First-principles data

monoclinic hafnium(IV) oxide (P2₁/c), Nᵢ-F_O complex; HSE06 (remark: F_O–N_i(-2) can rearrange into a lower defect; F_O–N_i can rearrange into a lower defect; N_i(-3) can rearrange into a lower defect; the host may rearrange around N_i(-3); N_i can rearrange into a lower defect); binding energy (positive if they attract) (F_O(+1) + N_i(-3) → F_O–N_i(-2)): 1.49 eV
diamond cubic elemental silicon (Fd-3m), Coᵢ-In_Si complex; HSE06; binding energy (positive if they attract) (In_Si(-1) + Co_i(+1) → In_Si–Co_i(0)): 0.53 eV